DFT results

LaLuGeI<sub>2</sub>, 2D form, two layers, turned 180°, I over Lu by HSE06 hybrid DFT (remark: doubtful: the run may have ended in a false, metastable or unconverged electronic or spin state) => calculated bandgap 0.28 eV
ordered ZnSe<sub>0.5</sub>S<sub>0.5</sub> (space group P-4m2, #115) by r2SCAN meta-GGA => calculated bandgap 2.02 eV
ZrSnGeSiO8 (space group Pm), 1 + 1 superlattice by DFT (PBEsol) => calculated bandgap 1.84 eV
zinc-blende aluminum phosphide (space group F-43m, #216) by GW (G0W0 from PBE) => calculated bandgap 2.34 eV; vs measured: band gap 2.4 eV (cubic, 298 K)
WS<sub>2</sub> (tungsten disulfide), 2D form, two layers, turned 180°, S over S by optB88-vdW => calculated bandgap 1.56 eV
NbWS<sub>2</sub>Se<sub>2</sub> (space group Pm, #6), 1 + 1 superlattice by r2SCAN meta-GGA => calculated bandgap 0.00 eV
Ag<sub>2</sub>In<sub>5</sub>Sn (space group P4mm, #99) by r2SCAN meta-GGA => calculated bandgap 0.00 eV
ordered Mg<sub>0.5</sub>Zn<sub>0.5</sub>S<sub>0.75</sub>Te<sub>0.25</sub> (space group Pmm2, #25) by DFT (PBE) => calculated bandgap 1.05 eV
SbGaSe<sub>2</sub>Te, 2D form by PBEsol+D3 (remark: doubtful: the gap is so narrow that the bands may be crossed or inverted) => calculated bandgap 0.10 eV
ordered Ba<sub>0.5</sub>Sr<sub>0.5</sub>O<sub>2</sub> (space group P4/mmm, #123), 1 + 1 superlattice by GW (G0W0 from PBE) => calculated bandgap 4.41 eV
CsAlF<sub>4</sub> (cesium tetrafluoroaluminate) (space group I-4m2, #119) by HSE06@PBE => calculated bandgap 9.05 eV
Mg<sub>3</sub>Zn<sub>3</sub>S<sub>2</sub>Se<sub>4</sub> (space group P-4m2, #115), 1 + 1 superlattice by WC => calculated bandgap 1.83 eV
Au<sub>3</sub>CuSn<sub>2</sub>Sb<sub>2</sub> (space group P2/m, #10), 1 + 1 superlattice by r2SCAN+rVV10 => calculated bandgap 0.00 eV
CsSnClIBr (space group P4/mmm, #123), 2 + 2 superlattice by HSE06@PBE => calculated bandgap 0.75 eV
Cu<sub>3</sub>TeSe (space group Pm, #6), 2 + 2 superlattice by r2SCAN meta-GGA => calculated bandgap 0.00 eV
InS, sheet, two layers, turned 180°, S over S by PBE+D3(BJ) => calculated bandgap 1.54 eV
PtSe<sub>2</sub> (platinum diselenide), 2D form, two layers, parallel, Se over a deeper Se by HSE06 hybrid DFT => calculated bandgap 0.59 eV
MoSe<sub>2</sub> (molybdenum diselenide), 2D form, two layers, turned 180°, Se over a hollow by HSE06@PBE => calculated bandgap 1.67 eV
ordered Cs<sub>0.5</sub>K<sub>0.5</sub>SnP (space group P3m1, #156), 1 + 1 superlattice by GW (G0W0 from PBE) => calculated bandgap 1.08 eV